First-principles data

With HSE06 hybrid DFT, we obtain for P on Si's site next to a vacancy of N in beta-Si3N4 in P63/m (charge -3, spin 1/2, on the N site with 3 Si at a mean 1.74 Å, about Cs symmetry, nucleus: Si with 4 N at 1.62 to 1.77 Å, 3.41 Å from the atom with the most spin) (remark: its atoms moved far from the named sites) a Voronoi atomic spin population ρ of -0.001 electrons, a s-orbital spin population in the atom's PAW sphere of -0.001 electrons and a site-projected net spin of p character (PAW sphere) of -0.001 electrons.
With transition-state theory on rev-vdW-DF2//r2SCAN+rVV10, we obtain for the reaction CF3C2H4SH → C3H4F3S* + H* (by C-H scission) on bare Cu(111) slab (lateral cell area 0.88 nm², under 10 Pa of gas) (remark: this method missed its lab check on sticking probabilities; with estimated vibrations) a decadic logarithm of the rate coefficient in s⁻¹ for reaction out of the adsorbed state at 250 °C of -0.4.
Calculations on the reaction Cd(CH3)* + F* + CH4(g) → Cd(CH3)2* + HF(g) at a top Cd atom (originally bonded to 7 F) on CdF2(111) (1.50 nm² supercell) with ωB97M-V//r2SCAN+rVV10 (remark: not checked against measurements; a state may be metastable) yield an energy change on ligand uptake of 2.97 eV.
Calculations on a Hf atom (in C9H17HfN2; bonded to 2 N and 5 C, and to 2 Si of the surface) of the adsorbed product of the step HfCp(NMe2)3 → Hf(C5H5)(NMe2)2* + NMe2* on bare (100)-oriented silicon surface with asymmetric dimers in a primitive (2×2) pattern (coverage = 0.85/nm2) with r2SCAN+rVV10 (remark: the product may have lower forms) yield a perpendicular height above the outermost heavy atom of the adsorbate-free substrate of 1.7 angstrom.
Calculations on an O atom (neighbours In at 2.16 Å (which has 5 O), In at 2.16 Å (5 O), In at 2.17 Å (5 O), In at 2.24 Å (7 O)) in non-crystalline In2O3 (quenched sample #1, defects: none, rearranged to lower energy, broadening: 1 eV, energy calibration: measured ZnO peak) with LAK with a full core hole on r2SCAN geometries (remark: not checked against measurements; a learned potential made the glass) yield an O K-edge absorption cross section at the 1st of 4 peaks of 1.18 Mb, an absolute height of the 2nd of 4 peaks in the oxygen K-edge absorption spectrum of 0.63 Mb, an absolute height of the 3rd of 4 oxygen K-edge absorption peaks of 0.69 Mb and an O K-edge absorption cross section at the 4th of 4 peaks of 0.37 Mb.
Calculations on the reaction [C6H17N2Si]* + Ru(chd)(CO)3 → [C6H17N2Si]Ru(chd)(CO)2* + CO (Ru(chd)(CO)3 = tricarbonyl(1,3-cyclohexadiene)ruthenium) at a full inhibitor layer of bis(dimethylamino)dimethylsilane (bound by SiMe2(NMe2)2 → SiC6H17N2* + ½ H2; 1.9 per nm²) on bare Ru(0001) slab (lateral cell area 1.57 nm², under 10 Pa of gas) with transition-state theory on r2SCAN+rVV10 (remark: not checked against measurements; a spectator ligand has slipped on or left its metal; from a constrained structure, not a true saddle; the true top may be higher; with estimated vibrations) yield a log10 of the net rate per site in s⁻¹ at 150 °C, for this reaction in the absence of competing ones of -20.8, a log10 of the net rate per site in s⁻¹ at 250 °C, for this reaction in the absence of competing ones of -17.6 and a log10 of the net rate per site in s⁻¹ at 350 °C, for this reaction in the absence of competing ones of -15.4.
Calculations on a Ga atom (bonded to 5 O; to 6 O without the defect; 2.06 Å from the defect) at an O vacancy (charge 0; the missing O was bonded to 2 In, 1 Ga and 1 Zn; nearest metals Zn at 1.5 Å, In at 1.9 Å, Ga at 2.1 Å, In at 3.0 Å and Ga at 3.6 Å) in a-InGaZnO4 obtained at a quenching rate of 3 K ps⁻¹ with r2SCAN meta-GGA (remark: not checked against measurements; a learned potential made the glass; includes a lasting rearrangement of the glass; with the core hole its sign may differ) yield an initial-state ΔBE(Ga 1s) vs. the Ga mean in the defect-free film of 0.39 eV and an initial-state chemical shift of the Ga 1s XPS binding energy from the same atom's defect-free value of 0.29 eV.
With B2GP-PLYP-D3(BJ)//ωB97X-D3(BJ), we obtain for the gas-phase dissociative electron attachment e⁻ + Nb(O)Me3 → Nb(O)Me2⁻ + CH3 (remark: not checked against measurements; a ground state's spin is unsure) a thermodynamic threshold energy at 0 K of 2.18 eV.
With scalar-relativistic MP2, we obtain for an isolated system of one neutral tin atom and one neutral tungsten atom (lowest unrestricted SCF solution located) (remark: unlike r2SCAN's) a Nα − Nβ at R = 1.2 Å of 0.00, a Nα − Nβ at R = 1.6 Å of 2 and a Nα − Nβ at R = 2.2 Å of 2.
Calculations on Al-substituted polar orthorhombic Hf0.5Zr0.5O2 with Al on 6.25% of cation sites and 1.56% of the O sites vacant to compensate it ((001) film, 0% biaxial strain, one Hf15Zr15Al2O63 SQS) with r2SCAN+rVV10 yield an ECN of O of 3.3 and an average bond length of O of 2.113 angstrom.
Calculations on the ligand transfer Cl* + Al(CH3)3 → CH3* + AlCl(CH3)2, which hands CH3 to a top Ni atom (originally bonded to 5 Cl) on NiCl2(10-14) (1.44 nm² supercell) with HSE06-D3(BJ)//r2SCAN+rVV10 (remark: r2SCAN+rVV10 missed its lab check on barriers; a lower path may exist; its electronic state is in doubt; no saddle was found; the product has a lower form) yield an intrinsic activation energy (relative to the adsorbed reactant) of 2.41 eV and an overall energy barrier, desorption included (largest energy rise from any state to any later state) of 2.41 eV.
With r2SCAN+rVV10//rev-vdW-DF2, we obtain for the reaction Ir(MeCp)(cod)* + O* → Ir(MeCp)* + cyclo[CH(O)CH2CH2CHCHCH2CH2CH]* on Ir(111) (cod: 1,5-cyclooctadiene) (remark: this method puts whole depositions too far uphill) a reaction energy with each species adsorbed separately of -2.24 eV.
Calculations on the gas-phase reaction PMe2(OH) → PMe2 + OH with a collision-limit estimate on r2SCAN-D4//PBE0-D3(BJ) (remark: not checked against measurements) yield an upper-limit estimate of log10(k∞ / s⁻¹) at T = 200 °C of -24.3, an upper-limit estimate of log10(k∞ / s⁻¹) at T = 300 °C of -16.9 and an upper-limit estimate of log10(k∞ / s⁻¹) at T = 400 °C of -11.7.
With ωB97M(2)//PBE0-D3(BJ), we obtain for the gas-phase reaction SiH3(Me-amd) → SiH2(Me-amd) + H (Me-amd: N,N'-dimethylacetamidinato) a BDE at 298 K of 385.5 kJ/mol.
Calculations on polar orthorhombic (Pca21) Hf0.5Zr0.5O2 with Y on 12.5% of the cation sites and compensating vacancies on 3.12% of the O sites ((001) film at 0% biaxial strain, one quasi-random Hf14Zr14Y4O62 cell, single domain, axis 1 the long one and 3 along the polarization as counted from fluorite) with r2SCAN meta-GGA (remark: not checked against measurements) yield a substrate-clamped piezoelectric constant d33,f in the out-of-plane direction of -1.44 pm/V.
Calculations on a Zn atom (bonded to 4 O at 1.92 to 2.11 Å) in amorphous In-Zn-O with In:Zn = 1:5 (defect-free quenched configuration #1) with HSE06 on r2SCAN geometries (remark: such values missed their lab check; a learned potential made the glass) yield a C_Q(⁶⁷Zn) of 30.3 MHz.